First-principles data

* rhombohedral LiYSe2 (R3m): r²SCAN orientationally averaged effective hole mass (harmonic average) 0.507 mₑ
* tetragonal LaCuNiP2 (I-4m2): MACE-MPA-0 (machine-learned potential) Hill shear modulus 49.37 GPa, VRH Young's modulus 127.8 GPa, C11 218.0 GPa, C12 55.83 GPa, C13 85.55 GPa, C33 99.98 GPa
* trigonal ZrSn3S7Se (P3m1): r2SCAN+rVV10 (remark: without LO-TO splitting) ω_max(Γ) 357 cm⁻¹
* tetragonal ordered PdIn0.5Ga0.5 (P4/mmm): r²SCAN intraband plasma frequency ωp (isotropic average) 7.327 eV, in-plane Drude plasma frequency 7.603 eV, direction-averaged resistivity scaling figure of merit (ρ0λ) 9.293 10⁻¹⁶ Ω m², resistivity–mean free path product in the basal plane 8.509 10⁻¹⁶ Ω m², ρλ along the c-axis 11.39 10⁻¹⁶ Ω m²
* cubic ordered Na2Se0.25S0.75 (Pm-3m): PBEsol polycrystalline shear wave velocity 2.894 km s⁻¹, Debye temperature from elastic constants 333.7 K
* triclinic ordered CuIn0.5Al0.5Se1.5S0.5 (P1): PBEsol ΔEf -0.5 eV atom⁻¹
* Ca4TeSIBr (P2/m): r²SCAN volume per atom 29 Å^3/atom
* monoclinic K2TlInBr4 (P2/m): PBEsol (remark: doubtful) orientationally averaged effective hole mass (harmonic average) 1.402 mₑ